Computed values

GGA-PBEsol run on Σ9 (110) twist grain boundary in fcc Rh (remark: the same calculation in r2SCAN missed its lab check) finished: grain boundary energy = 1.861 J/m²
LC-ωPBE-D3(BJ)/SMD//B3LYP-D4 run on the aqueous cleavage of the Al-O bond of [Al(OH)3-OSi(OH)3]⁻ (a cluster model of a silicate of Al) by HF, 3 further explicit waters, etchant at 1 mol/L, a path on which the metal first binds the new group (remark: this method missed its lab check; includes the metal's uptake of water; the metal may hold too few waters; forms with a further bridge, which can be much lower, were left out) finished: Gibbs energy of the reactant complex relative to the separated reactants (25 °C) = -4.7 kJ/mol, Gibbs energy of the first transition state relative to the separated reactants (Al-F forms, 25 °C) = 30.3 kJ/mol, Gibbs energy of the first intermediate relative to the separated reactants (with the bond whole and a new group other than water on the metal, 25 °C) = -37.2 kJ/mol, Gibbs energy of the second transition state relative to the separated reactants (2 H transfers, 25 °C) = 27.0 kJ/mol, Gibbs energy of the second intermediate relative to the separated reactants (with the bond whole and a new group other than water on the metal, 25 °C) = 6.1 kJ/mol, Gibbs energy of the product complex relative to the separated reactants (25 °C) = -14.5 kJ/mol
transition-state theory on r2SCAN+rVV10 run on amorphous SiO2 dried to 1.4 free OH per nm², with strained Si atoms exposed, reaction [C6H5N]H* + MoO2Cl2 → [C6H5N]MoO2Cl* + HCl at a full inhibitor layer of aniline (bound by aniline → C6H6N* + H*; 1.4 per nm²), A = 1.45 nm², P = 10 Pa (remark: not checked against measurements; one patch of a glass that a learned potential made; the slab has a lower form; with estimated vibrations) finished: Arrhenius activation energy of the reaction from the adsorbed state (400 °C) = 1.28 eV, log10 of the prefactor of the reaction from the adsorbed state in s⁻¹ (400 °C) = 13.2, log10 of the rate constant of the reaction from the adsorbed state in s⁻¹ (400 °C) = 3.6, log10 of the reverse rate constant in s⁻¹ (400 °C) = 9.0, log10 of the reaction probability per collision (400 °C) = -9.4
HSE run on incorporated water (one molecule, as H2O or two hydroxyls) in amorphous In-Ga-Zn-O with [In]:[Ga]:[Zn] = 2:3:1, at a site beside a void where it rests at charge 0 as two hydroxyls, with O bonded to Ga at 2.08 Å, In at 2.20 Å, In at 2.36 Å, and O bonded to In at 2.11 Å, In at 2.22 Å, Fermi level at the conduction band minimum, against water vapour (remark: a learned potential made the glass; not checked against measurements, and a related check on crystals missed; without dispersion; one site in one model) finished: formation energy (charge 0) = -0.61 eV
r2SCAN on r2SCAN+rVV10 geometries run on Si(100)-(2×1), with one H on each dimer atom, surface Si atom (bonded to H and 2 Si, and to Ga of the adsorbate; 0.2 Å above the adsorbate-free surface's top heavy atom) beside reacted GaMe3 (split into C2H6Ga (on Si) and CH3 (on Si)), coverage 0.85 per nm² (remark: other products may be lower) finished: Bader charge of Si (ground state) = 0.51 e, Bader charge of Si (with the core hole, counting its charge) = -0.61 e
r²SCAN run on Pd solute atom at the [1-10]-axis Σ3 symmetric tilt CSL boundary on the (112) plane of bcc Mo, segregation site: most compressed Mo, boundary area per solute atom = 0.73 nm² (remark: this method missed its lab check) finished: segregation energy from a substitutional site in bulk Mo (negative if bound) = -0.07 eV
r²SCAN run on the hcp Ru(0001) / D513 Pd2Al3(11-20) junction, listed from the bottom up, matched at 12:2 surface cells, strained by up to 2.4%, close-packed rows parallel (remark: an idealized interface) finished: net Bader charge per area of the lower Ru = -4.8 e/nm², net Bader charge per area of the upper Pd2Al3 = 4.8 e/nm²
r2SCAN+rVV10 run on amorphous Al2O3 with 7.2 OH per nm², reaction BuNH2* → BuNH2 at a full inhibitor layer of butylamine (bound by BuNH2 + OH* → C4H10N* + H2O; 3.6 per nm²), 1.11 nm² cell (remark: this method missed its lab check on layers' densities and losses; one patch of a glass that a learned potential made; the gaseous product is hardly bound there; the slab has a lower form) finished: reaction energy (to the adsorbed products) = 1.01 eV